Computed values

crystal; symmetry; system; observed; theory; remark; result
cubic perovskite rubidium zinc fluoride; -; +1.5% equibiaxial strain in (111); -; HSE06@PBE; -; theoretical direct band gap 6.856 eV
Zn2GaSi; Fm-3m; external pressure of 4 GPa; -; DFT-PBE; -; "unit-cell edge length a 6.332 Å; ρ 5.979 g/cc; average nearest-neighbor distance 2.742 Å; d_min(Zn–first shell) 2.742 Å; maximum first-shell Zn–neighbour separation r_max 2.742 Å; ΔV/V -5.388 %"
LuNbSe4; P-6m2; -; -; TPSS; doubtful: it includes the strain energy of another functional's geometry; formation enthalpy -0.94 eV atom⁻¹
wurtzite gallium(III) phosphide; -; -; GaP (F-43m): shear modulus = 56.5 GPa, Young's modulus = 140 GPa; WC; -; "GH 49.59 GPa; Hill-averaged Young's modulus 125.0 GPa; elastic stiffness coefficient c11 159.6 GPa; elastic stiffness coefficient c12 57.90 GPa; elastic stiffness coefficient c13 40.79 GPa"
Pb3SSeTe; Imm2; -; -; DFT-PBE; doubtful; reciprocal of the direction-averaged inverse hole effective mass 0.554 m_0
Hg2BiBr; R-3m; -; -; PBE+D3(BJ); -; "near-Fermi-level density of states (DOS, window half-width ≈ 0.2 eV) 0.472 states/eV per atom; average band velocity magnitude at EF 6.087 10⁵ m/s"
PdAu2Bi; P3m1; external pressure of 8 GPa; -; DFT-PBEsol; -; theoretical energy band gap 0.00 eV
copper(II) telluride (CuTe); F-43m; -; -; DFT-PBEsol; -; bulk elastic modulus 66 GPa